1. 10H-lead diiodide (space group No. 156), freestanding sheet, 1 layer: PBE+D3(BJ) cleavage energy 0.20 J m-2
2. tungsten(IV) sulfide (WS2) (space group No. 194), freestanding sheet, 5 layers: PET-OMAD-S+D3(BJ) (machine-learned potential) cleavage energy 0.96 J m-2